Computed values

NaBC(0001) (space group #194) by DFT (r2SCAN) -> E_vac − EF 2.98 eV
Cs2Sr3Br8 (space group #12) by r²SCAN+rVV10 -> enthalpy of formation -2.27 eV/atom
L10 FePd(201) by DFT (r2SCAN) -> E_vac − EF 4.33 eV
Zr2MoIn (space group Fm-3m), (331) surface by DFT (r2SCAN) -> E_vac − EF 4.02 eV
BaNd2Mn2O7 (space group #139) by DFT (r2SCAN) -> enthalpy of formation -2.97 eV/atom
orthorhombic Ni3(AsO4)2(120) by r²SCAN+U -> surface formation energy 1.24 J/m2
LiTeO2Br (space group #11) by DFT (r2SCAN) -> density ρ 4.68 g/cm³, energy relative to competing phases -7 meV/atom, energy of cohesion 3.52 eV/atom
RbSeS4 (space group #2) by AFQMC on cohesion (with the RPA's size correction) -> AFQMC atomization energy per atom 2.925 eV/atom, ratio of the correlation contribution to the total cohesive energy 59 %
RaBa3N2F2 (space group #8) by DFT (r2SCAN) -> enthalpy of formation -1.91 eV/atom
RbMg4Sn3(100) (space group #123) by DFT (r2SCAN) -> surface formation energy 0.60 J/m2
PtSi3P2 (space group #1) by DFT (r2SCAN) -> high-frequency dielectric constant ε∞ (r2SCAN) 16.34
Ba4Fe4O11 (space group #38) by DFT (r2SCAN) -> total magnetic moment per atom 0.00 μB per atom